Calculated properties

ScZr2NbGa2 (P-3m1); r²SCAN; magnetic moment 0.0 μB per atom
TlScS2 (P63/mmc); r2SCAN+rVV10; magnetic moment 0.0 μB per atom
potassium tritelluride (K2Te3) (Pnma); r²SCAN; magnetic moment 0.0 μB per atom
BaMg2IrH8 (Pmmm); r²SCAN; magnetic moment 0.0 μB per atom
PaIr3 (Pm-3m); r²SCAN; magnetic moment 0.0 μB per atom
TlSr2BiS4 (P2/c); r2SCAN+rVV10; magnetic moment 0.0 μB per atom
Zr2AlN MAX phase; PBE; magnetic moment 0.0 μB per atom
Ni7Ga5 (Immm); r²SCAN (remark: the magnetic order is undecided); magnetic moment 0.0 μB per atom
KLiO (P63/mmc); r²SCAN; magnetic moment 0.0 μB per atom
PdTlPb (F-43m); PBEsol; magnetic moment 0.0 μB per atom
CsKO (C2/m); vdW-DF3-opt2; magnetic moment 0.0 μB per atom
Mg3Hg4Pb (P4/mmm); PBEsol; magnetic moment 0.0 μB per atom
Ba5In5Pb (P-6m2); r²SCAN; magnetic moment 0.0 μB per atom
LiGeF3 (P63mc); PBE; magnetic moment 0.0 μB per atom
RhTe3 (Pnnm); r2SCAN+D4; magnetic moment 0.0 μB per atom
Ag3AuSe2 (Cmme); HSE06; magnetic moment 0.0 μB per atom
YPd2Be4 (I4/mmm); PBEsol; magnetic moment 0.0 μB per atom
La2InBi4 (P-4m2); r2SCAN+rVV10; magnetic moment 0.0 μB per atom
cesium hexafluorohafnate (Cs2HfF6) (Fm-3m); PBE0; magnetic moment 0.0 μB per atom
Y3Ni2 (R-3); r²SCAN; magnetic moment 0.0 μB per atom
Sc2SnI2 (R-3m); r2SCAN+rVV10; magnetic moment 0.0 μB per atom
PdSi5P4 (I-4); r2SCAN+rVV10; magnetic moment 0.0 μB per atom
L12 UIr3; PBEsol; magnetic moment 0.0 μB per atom
HgSiO2 (Fd-3m); r²SCAN; magnetic moment 0.0 μB per atom
Sr2Rh3Ir (R-3m); r²SCAN (remark: the magnetic order is undecided); magnetic moment 0.1 μB per atom
PdPtTe2 (P-3m1); r2SCAN+rVV10; magnetic moment 0.0 μB per atom
PrMgCu2 (P63/mmc); r²SCAN (remark: 4f moments left out); magnetic moment 0.0 μB per atom
BiSbCl4 (P1); r2SCAN+rVV10; magnetic moment 0.0 μB per atom
BaMgHF3 (Cmc21); r2SCAN+rVV10; magnetic moment 0.0 μB per atom
NaBaSe (P4/nmm); r²SCAN; magnetic moment 0.0 μB per atom
neodymium tantalate (NdTaO4) (P21); PBEsol (remark: 4f moments left out); magnetic moment 0.0 μB per atom
SbS2 (P-3m1); PBEsol; magnetic moment 0.0 μB per atom